First-principles data

Formula  Symmetry  Functional  Energy of formation [eV per atom]  experiment
γ-Ca2SiO4  -  MACE-MPA-0 (machine-learned potential)  -3.2  formation enthalpy -2253 kJ/mol (γ, 298 K)
cadmium rhenium oxide Cd2Re2O7  Fd-3m  GGA-PBEsol  -1.4  -